DFT results

When Br1 H1 Na2 O1 (space group P21/m, No. 11) is calculated with r2SCAN+D4, the harmonic average of the effective mass of holes over crystal directions is 0.983 mₑ.